[DFT-r2SCAN] MgO (magnesium oxide), V_{O}–B_{Mg} center, charge +2, Cs symmetry, local vibrational mode: the 3rd highest of 4, mostly of atoms other than the defect's B (remark: its lab check passed, but had no case like this): harmonic wavenumber = 855 cm-1, harmonic wavenumber (¹⁰B in place of ¹¹B at the defect's B) = 856 cm-1
[rev-vdW-DF2] α-cristobalite SiO2(101) surface with 4.9 single silanol groups per nm², band of the symmetric Ga-C stretch of CH3 bonded to Ga (one mode per cell) at the reacting site after the step Hf-O-H* + GaMe3 → Hf-O-GaMe2* + CH4 (earlier: HfCl4 binds at O-H and loses Cl as HCl, then H2O replaces the grafted group's Cl with OH, releasing HCl (three times)), A_cell = 1.6 nm² (remark: such values missed their lab check in r2SCAN+rVV10; the product may have lower forms): harmonic wavenumber = 521 cm-1
[rev-vdW-DF2] hydroxylated α-Al2O3(0001) (15.3 bridging OH/nm²), band of the bend of OH bonded to two Al (mixed with the bend of OH bonded to two Al and Ru; the lower in wavenumber of 2 such; one mode per cell) at the reacting site after the step O-H* + Ru(EtCp)2 → O-Ru(EtCp)* + EtCpH, A_cell = 1.4 nm² (remark: such values missed their lab check in r2SCAN+rVV10; the product may have lower forms; less sure, as it couples to atoms that were held): harmonic wavenumber = 598 cm-1
[rev-vdW-DF2] pristine Ru(0001) slab, band of the symmetric W-F stretch of F bonded to Ru and W (one mode per cell) at the reacting site after the step WF5* → WF4* + F* (earlier: WF6 dissociates at its bond to F), A_cell = 1.0 nm² (remark: such values missed their lab check in r2SCAN+rVV10; the product may have lower forms): harmonic wavenumber = 536 cm-1
[DFT-PBEsol] 2H-MoS2 (space group P63/mmc), N on S's site next to a vacancy of S, 2H polytype, at the measured lattice, charge 0, Cs but nearly C3v symmetry, local vibrational mode: the highest of 3: harmonic wavenumber = 681 cm-1
[DFT-PBEsol] hydroxylated (-111)-oriented monoclinic HfO2 surface with 2.3 × 10¹⁴ terminal and 2.3 × 10¹⁴ bridging OH per cm², band of the skeletal bend at C bonded to three C and Ru (2 modes per cell) at the reacting site after the step O-H* + Ru(EtCp)(dmpd) → O-Ru(EtCp)* + Hdmpd (dmpd = 2,4-dimethylpentadienyl), A_cell = 1.3 nm² (remark: such values missed their lab check in r2SCAN+rVV10; the product may have lower forms): harmonic wavenumber (intensity-weighted mean) = 606 cm-1
[rev-vdW-DF2] hydroxylated monoclinic ZrO2(001), with 7.5 bridging OH per nm², band of the Si-O stretch of O bonded to Si and two Zr (mixed with the skeletal bend at Si bonded to three C and O; one mode per cell) at the reacting site after the step O-H* + SiMe3(NMe2) → O-SiMe3* + HNMe2, 1.1 nm² cell (remark: such values missed their lab check in r2SCAN+rVV10; the product may have lower forms): harmonic wavenumber = 858 cm-1
[HSE06 at r²SCAN's lattice] wurtzite beryllium oxide, B_{Be}–B_{Be} center, charge 0, C1 symmetry, local vibrational mode: the highest of 2, mainly a stretch of O-B (remark: its lab check passed, but had no case like this): harmonic wavenumber = 1215 cm-1
[PBEsol at r²SCAN's lattice] zinc-blende GaAs (space group F-43m), B on Ga's site next to O on As's site, charge +1, Cs symmetry, local vibrational mode: the 3rd highest of 4 (remark: the structure may be metastable in r2SCAN): harmonic wavenumber (64-site cell, one k-point) = 443 cm-1
[r²SCAN+rVV10] amorphous InGaZnO4 with 6.9 OH per nm², band of the bend of OH bonded to two Zn (mixed with the Mo-O stretch of O bonded to Ga and Mo; the 2nd highest in wavenumber of 3 such; one mode per cell) at the reacting site before the step O-MoO2Cl* + H2O → O-MoO2(OH)* + HCl (earlier: MoO2Cl2 binds at O-H and loses Cl as HCl), 1.2 nm² cell (remark: such values missed their lab check in r2SCAN+rVV10; one small patch, and a learned potential made the glass): harmonic wavenumber = 819 cm-1, harmonic wavenumber with D in place of H = 616 cm-1
[r²SCAN+rVV10] pristine Al(111) slab, band of the C-C stretch of CH bonded to two C (mixed with the bend of CH bonded to two C; the 3rd highest in wavenumber of 4 such; one mode per cell) at the reacting site after the step RuCp2 → Ru(C5H5)* + C5H5*, A_cell = 1.1 nm² (remark: such values missed their lab check in r2SCAN+rVV10; the product may have lower forms): harmonic wavenumber = 1131 cm-1, harmonic wavenumber with D in place of H = 1068 cm-1
[rev-vdW-DF2] pristine Rh(111) slab, band of the symmetric Rh-C stretch of CH3 bonded to two Rh (one mode per cell) at the reacting site after the step AlMe3 → AlMe2* + Me*, A_cell = 1.0 nm² (remark: such values missed their lab check in r2SCAN+rVV10; the product may have lower forms): harmonic wavenumber = 428 cm-1